Computed values

compound & space group & case & method & remark & result \\
\hline
Si(100)-(2×1), with one H on each dimer atom & - & etch step (*Si)2Si(OH)2 + H2O(g) + NH3(g) → (*Si)Si(OH)3 + *SiH + NH3(g) (H2O breaking the Si-Si back bond, with NH3 as the proton's relay; once the site has reacted with 1 H2O), 1.18 nm² cell & HSE06-D3(BJ)//r2SCAN+rVV10 with a CCSD(T) cluster correction & r2SCAN+rVV10 missed its lab check on barriers; a higher saddle may lie on the way; the saddle covers only part of the step & Ea from the adsorbed state 1.13 eV; transition state energy with respect to the separated reactants 0.18 eV; ETS − E_products(ads) 1.47 eV \\
Cu(111) (clean surface) & - & HfCl4 adsorbed on a full inhibitor layer of 1,2,4-triazole (bound by triazole → C2H2N3* + ½ H2; 5.4 per nm²), less one molecule per cell,, in-plane cell area 1.48 nm² & r2SCAN+rVV10 & the inhibitors move aside, over an unknown barrier & nearest-neighbor distance from the molecule's Cl to surface Cu 2.43 Å; shortest distance from the molecule's Hf to an inhibitor's N 2.33 Å; elevation of the precursor's Hf above the highest non-hydrogen atom of the undisturbed layer 0.8 Å; net Bader charge of the adsorbed molecule -0.01 e \\
N on O's site in amorphous In-Ga-Zn oxide (In:Ga:Zn = 3:2:1) & - & at an O site originally bonded to Ga at 1.98 Å, Ga at 2.11 Å, In at 2.12 Å, In at 2.19 Å & HISS & a learned potential made the glass; not checked against measurements, and a related check on crystals missed; a single hole may be bound too weakly; one site in one model & donor ionization energy (+/0) 1.65 eV; (0/-) charge transition level below the CBM 1.36 eV; (+/0) charge transition level above the VBM 1.65 eV; acceptor ionization energy (0/-) 1.95 eV \\
HfO2/SiO2 bilayer on (001)-oriented Si0.75Ge0.25 epitaxially strained to the Si lattice & - & Si atom (bonded to 1 H at 1.48 Å, 1 O at 1.66 Å, 1 Si at 2.32 Å and 1 Ge at 2.34 Å; 0.6 Å into the Si0.75Ge0.25 from the Si0.75Ge0.25/SiO2 interface at the channel's upper face) in a stack & PBEsol ΔSCF on HSE06 geometries & atoms' shifts narrowly missed their lab check; one small model of the interface; the alloy is an ordered stand-in; the frozen core made Si's shifts 12% too large in test molecules & Si 2p BE shift (reference: mean peak position inside the Si0.75Ge0.25) 0.85 eV; initial-state component of the silicon 2p chemical shift from the mean peak position inside the Si0.75Ge0.25 0.25 eV; Si 2p binding-energy shift due to final-state effects (reference: average line inside the Si0.75Ge0.25) 0.60 eV \\
underdense amorphous InGaZnO4 of density 5.53 g/cm³ & - & O atom (bonded to 3 In; 3.06 Å from the defect) at an O vacancy holding one H (charge +1; as H on metal; the missing O was bonded to 2 In and 1 Zn; nearest metals In at 1.9 Å, In at 2.0 Å, In at 3.2 Å, Zn at 3.4 Å and In at 3.4 Å) & r²SCAN & such values missed their lab check; a learned potential made the glass; includes a lasting rearrangement of the glass & nuclear quadrupole coupling constant C_Q of ¹⁷O 4.46 MHz; quadrupolar asymmetry 0.49 \\
an O vacancy near the interface of amorphous Al2O3 on amorphous SiO2 & - & 1.2 Å into the amorphous Al2O3 from interface 1, total charge +1, reaction: H in the O vacancy → the vacancy + H on a nearby anion & r2SCAN + transition-state theory with a kT/h prefactor & one path at one site in one model; an end point may not be fully relaxed; may include a change elsewhere in the stack; not checked against measurements & log10 of the ZPE-corrected forward rate constant in s⁻¹ at 125 °C -17.4; log10 of the ZPE-corrected forward rate constant in s⁻¹ at 400 °C -4.8; log10(k_rev/s⁻¹) with zero-point energy correction at 125 °C 5.0; log10(k_rev/s⁻¹) with zero-point energy correction at 400 °C 8.5 \\
interstitial O in amorphous In-Ga-Zn oxide (In:Ga:Zn = 2:1:1) & - & at a site where it rests at charge 0 as a peroxide ion, with O bonded to In at 2.25 Å, In at 2.27 Å, In at 2.28 Å, and O bonded to In at 2.15 Å, In at 2.59 Å & HSE06 (relaxed in HSE06) & a learned potential made the glass; not checked against measurements, and a related check on crystals missed; one site in one model; a lower form of another sort isn't counted & (0/-) charge transition level below the CBM 1.00 eV; acceptor ionization energy (0/-) 1.51 eV \\
undercoordinated Ge atom (three bonds to Si, one dangling bond) near the boundary between SiO2 and the (001) surface of relaxed Si0.75Ge0.25 & - & 0.5 Å into the Si0.75Ge0.25 from interface 2, total charge +1, reaction: Ge-H + H on an anion → bare Ge + H2 & HISS & one path at one site in one model; the same calculation in HSE06 missed its lab check & ΔE‡ (forward) 0.49 eV; back-reaction barrier, Eb,rev 0.14 eV; reaction energy ΔEr (EFS − EIS) 0.35 eV \\
the reaction BCl2* → BCl* + Cl* on Mo(110) & - & - & RPBE//rev-vdW-DF2 & not checked against measurements & surface reaction energy ΔE, each adsorbate in its own cell -1.27 eV \\
Ge at the (10-11)[1-210] symmetric tilt grain boundary in hcp Ru & - & one solute atom per 0.66 nm² & RPBE & the same calculation in r2SCAN missed its lab check & minimum segregation energy over all sites, relative to a substitutional site in bulk Ru (negative if bound) -0.64 eV \\
gas-phase reaction [La(OSiMe3)3]2 → 2 La(OSiMe3)3 & - & - & ωB97M-V//PBE0-D3(BJ) & not checked against measurements & enthalpy change of dissociation at 298 K 258.5 kJ mol⁻¹; ΔGr at 298 K and 1 bar 191 kJ mol⁻¹; ΔGr at 500 K and 1 bar 142 kJ mol⁻¹; ΔGr at 700 K and 1 bar 94 kJ mol⁻¹ \\
N DB with two Si back bonds near the Si3N4/Al0.25Ga0.75N interfaces on the polar faces & - & 2.4 Å into the amorphous Si3N4 from interface 2, the N face, (000-1), of Al0.25Ga0.75N against Si3N4, total charge 0, reaction: N• + H2 → N-H + H & r2SCAN+rVV10 & one path at one site in one model; an end point may not be fully relaxed; not checked against measurements & energy of the initial state with respect to the neutral dangling bond plus free H2 0.23 eV; saddle-point energy relative to the neutral dangling bond and H2 at infinite separation 1.15 eV; reaction energy for infinitely separated reactants and products 0.53 eV \\
gaseous NHiPr & - & name: isopropylaminyl radical & CCSD(T)//ωB97X-D3(BJ) & not checked against measurements & IE_v 10.07 eV; adiabatic ionization energy (rearranged cation) 4.89 eV; vertical electron affinity EA_v 0.62 eV; first VDE of the corresponding monoanion 0.82 eV \\
4-atom Ta cluster on the bare TiN(100) surface & - & lowest total energy among the structures sampled, no cluster-surface reaction & RPBE & the same calculation in r2SCAN+rVV10 missed its lab check & binding energy per atom relative to isolated adatoms (positive = bound) 2.14 eV; single-atom removal energy, referenced to an isolated adatom on the surface 3.83 eV; E_form per atom (vs. bulk metal) 1.91 eV; binding energy per atom relative to free atoms (positive = bound) 5.57 eV; reaction energy for dissociation into adsorbed fragments of 2 and 2 atoms 3.51 eV \\
diamond-cubic Ge & Fd-3m & interstitial Ge, in its lowest form at each charge & DD-r2SCAN & - & charge-state +2 relaxation volume, Fermi level pinned to the valence band edge 24.9 Å3; relaxation volume in charge state +2 with the Fermi level at the conduction band minimum 40.4 Å3; change in formation energy per unit tensile biaxial strain in the (001) plane for charge state +2 with the Fermi level at the valence band maximum -149 meV/%; strain coefficient of the formation energy for uniaxial stress along [110], tension positive, charge state q = +2, EF = VBM -73 meV/% \\
the gas-phase dissociative electron attachment e⁻ + AlMe(SH) → Al(SH)⁻ + CH3 & - & - & B2GP-PLYP-D3(BJ)//ωB97X-D3(BJ) & not checked against measurements & 0 K thermochemical limit for the reaction 1.43 eV \\